Calculated properties

hcp Hf [P6₃/mmc] by r2SCAN+rVV10 → percentage deviation of the relaxed volume from the rev-vdW-DF2 result 0.4 %
B2 AlRh [Pm3̄m] by optB88-vdW → percentage deviation of the relaxed volume from the rev-vdW-DF2 result 1.0 %
Al by optB88-vdW → percentage deviation of the relaxed volume from the rev-vdW-DF2 result 1.0 %
RhSi (rhodium silicide) [Pnma] by RPBE → percentage deviation of the relaxed volume from the rev-vdW-DF2 result 2.2 %
graphite (C) [P63/mmc] by r2SCAN+rVV10 → percentage deviation of the relaxed volume from the rev-vdW-DF2 result -0.8 %
black phosphorus (P) by r2SCAN+rVV10 → percentage deviation of the relaxed volume from the rev-vdW-DF2 result 2.3 %
A15 Mo₃Si by optB88-vdW → percentage deviation of the relaxed volume from the rev-vdW-DF2 result 1.3 %
hexagonal NbSi₂ by RPBE → percentage deviation of the relaxed volume from the rev-vdW-DF2 result 1.6 %